{"formula": "the reactant complex of the gas-phase protolysis ReF6 + (CH3)2NNH2 → Re(CH3N(CH3)NH)F5 + HF", "case": "doublet", "xc": "ωB97X-D3(BJ)", "H-F distance (bond that the reaction forms) [Å]": 1.97, "H-F Mayer bond order (bond that the reaction forms)": 0.00}
{"formula": "the gas-phase protolysis RuH(O)F3 + H2 → RuH2(O)F2 + HF", "xc": "ωB97X-D3(BJ)", "H-F distance (new bond in the second product) [Å]": 0.93, "H-F Mayer bond order (new bond in the second product)": 0.97}
{"formula": "transition state for the gas-phase protolysis reaction Ir(OH)₂F₄ + H₂O → Ir(OH)₃F₃ + HF", "case": "quartet path", "xc": "ωB97X-D3(BJ)", "H-F distance (forming bond) [Å]": 2.20, "H-F Mayer bond order (forming bond)": 0.00}